According to r²SCAN, AgZn on top of Ga2AsSb (110) has an interface energy of 0.48 J/m².

At the r²SCAN level, WNi4 on ZnO(000-1) shows an interface energy of 2.12 J/m².

At the r²SCAN level, C49-TiSi2 on Si(111), with segregated As shows an interface energy of 1.21 J/m².

According to r²SCAN, Rh2Si on top of CdSe (0001) has an interface energy of 1.14 J/m².

According to r²SCAN, CoAl on top of 4H-SiC (000-1) has an interface energy of 1.64 J/m².

According to r²SCAN, MoPt2Si3 on Si(001) has an interface energy of 0.35 J/m².

According to r²SCAN, Gd3Si5 on Si(001), with segregated P has an interface energy of 0.85 J/m².

At the r²SCAN level, La on top of AlGaAs2 (001) shows an interface energy of -3.17 J/m².

At the r²SCAN level, WSi2 on top of Si (110), with Er segregation shows an interface energy of 1.13 J/m².

According to r²SCAN, YZn on Si(110) has an interface energy of -0.21 J/m².

At the r²SCAN level, NbIr on top of ZnO (10-10) shows an interface energy of 0.43 J/m².

At the r²SCAN level, Nb2Se3 on top of GaN (000-1) shows an interface energy of 1.40 J/m².

According to r²SCAN, Rh2Si on Si(001), with segregated Ge has an interface energy of 0.47 J/m².

According to r²SCAN, PtCoO2 on top of Ge (001) has an interface energy of -1.70 J/m².

At the r²SCAN level, Nb on top of Ge (111) shows an interface energy of 0.06 J/m².

At the r²SCAN level, V3Pd on top of SiGe (001) shows an interface energy of 0.39 J/m².

According to r²SCAN, ErAs on top of AlAs (001) has an interface energy of 1.00 J/m².

At the r²SCAN level, IrTe2 on top of ZnS (001) shows an interface energy of 1.01 J/m².

At the r²SCAN level, Zr on top of AlGaSb2 (110) shows an interface energy of -0.53 J/m².

At the r²SCAN level, Zr5Si3 on top of InAlP2 (001) shows an interface energy of -0.19 J/m².

According to r²SCAN, Zr5Si3 on top of Si (111), with S segregation has an interface energy of -0.08 J/m².

According to r²SCAN, NbSi2 on top of GaAs (110) has an interface energy of 1.34 J/m².

According to r²SCAN, TiGe2 on β-Ga2O3(001) has an interface energy of -0.49 J/m².

At the r²SCAN level, PtGe2 on InP(001) shows an interface energy of 0.64 J/m².